Simulation summary

linarite (PbCu(SO₄)(OH)₂) was studied in r2SCAN+U+rVV10, where its magnitude of the spin contribution to the copper magnetic moment in the presence of SOC equals 0.72 μ_B and its spin contribution to the total magnetic moment with SOC equals 1.00 μB per formula unit.

Eu1 I6 Pa1 [No. 15] was studied in r2SCAN+rVV10, where its magnitude of the spin contribution to the europium magnetic moment in the presence of SOC equals 6.83 μ_B, its magnitude of the spin contribution to the protactinium magnetic moment in the presence of SOC equals 1.02 μ_B and its spin contribution to the total magnetic moment with SOC equals 7.91 μB per formula unit.

KYbMo2O8 [Pbcn] was studied in DFT-r2SCAN, where its magnitude of the spin contribution to the ytterbium magnetic moment in the presence of SOC equals 0.88 μ_B and its spin contribution to the total magnetic moment with SOC equals 0.92 μB per formula unit.

Se2 Ta2 Te4 W1 [No. 156] was studied in r2SCAN+rVV10, where its magnitude of the spin contribution to the tantalum magnetic moment in the presence of SOC equals 0.24 μ_B.

Be1 K1 Mn1 Te3 [No. 63] was studied in r2SCAN+rVV10, where its magnitude of the spin contribution to the manganese magnetic moment in the presence of SOC equals 4.14 μ_B and its spin contribution to the total magnetic moment with SOC equals 4.07 μB per formula unit.

Within r2SCAN+rVV10, Cs2LiTiSb2 [Ibam] is found to have a magnitude of the spin contribution to the titanium magnetic moment in the presence of SOC of 0.97 μ_B.

Ca1 O4 Pu1 [No. 166] was studied in r2SCAN+U, where its magnitude of the spin contribution to the plutonium magnetic moment in the presence of SOC equals 1.87 μ_B.

Np1 Se3 Sn1 Tl1 [No. 11] was studied in r2SCAN+rVV10, where its magnitude of the spin contribution to the neptunium magnetic moment in the presence of SOC equals 3.56 μ_B and its spin contribution to the total magnetic moment with SOC equals 3.87 μB per formula unit.

Within DFT-r2SCAN, Pt2 Ru1 V1 [No. 123] is found to have a magnitude of the spin contribution to the vanadium magnetic moment in the presence of SOC of 1.11 μ_B, a magnitude of the spin contribution to the ruthenium magnetic moment in the presence of SOC of 0.57 μ_B and a spin contribution to the total magnetic moment with SOC of 0.43 μB per formula unit.

Within DFT-r2SCAN, Ca2 O6 Os1 Zn1 [No. 14] is found to have a magnitude of the spin contribution to the osmium magnetic moment in the presence of SOC of 0.85 μ_B and a spin contribution to the total magnetic moment with SOC of 1.91 μB per formula unit.

Within DFT-r2SCAN, HfTiNb6 [Cmmm] is found to have a magnitude of the spin contribution to the titanium magnetic moment in the presence of SOC of 0.51 μ_B and a spin contribution to the total magnetic moment with SOC of 1.07 μB per formula unit.

Co2 Fe1 Sb2 Sc1 [No. 31] was studied in DFT-r2SCAN, where its magnitude of the spin contribution to the iron magnetic moment in the presence of SOC equals 3.03 μ_B and its spin contribution to the total magnetic moment with SOC equals 3.01 μB per formula unit.

Within DFT-r2SCAN, Mo1 Sb4 V1 [No. 8] is found to have a magnitude of the spin contribution to the vanadium magnetic moment in the presence of SOC of 1.28 μ_B and a magnitude of the spin contribution to the molybdenum magnetic moment in the presence of SOC of 0.22 μ_B.

Within r2SCAN+rVV10, F2 O2 Yb1 [No. 12] is found to have a magnitude of the spin contribution to the ytterbium magnetic moment in the presence of SOC of 0.72 μ_B and a magnitude of the spin contribution to the oxygen magnetic moment in the presence of SOC of 0.36 μ_B.

Fe1 Sn3 Y1 [No. 38] was studied in DFT-r2SCAN, where its magnitude of the spin contribution to the iron magnetic moment in the presence of SOC equals 2.57 μ_B.

Co1 O16 P4 Sn3 [No. 6] was studied in r2SCAN+U, where its magnitude of the spin contribution to the cobalt magnetic moment in the presence of SOC equals 2.62 μ_B.